First-principles data

GGA-PBE predicts that a free-standing 2D crystal of HfSnSeS3 (ΔL/L0 = +1.6% along the in-plane direction orthogonal to a shortest lattice vector, other dimensions clamped) has a strain-induced change in total energy of 1.634 meV per atom and a σ2D (uniaxial, tensile positive) of 0.894 N/m.
revPBE predicts that a free-standing 2D crystal of CrSe2 has a WF of 5.52 eV.
HSE06@PBE gives CaIrO3-type Ga2O3 (space group Cmcm) a calculated direct gap Eg,dir of 3.081 eV. In the lab, Ga2O3 (β, C2/m) shows a smallest direct gap of 4.9 eV (ARPES).
GGA-PBEsol gives ordered Ti2Ga0.5Al0.5C (space group P-6m2) an electronic DOS in a window of about ±0.2 eV centered on the Fermi energy of 0.339 states/eV per atom.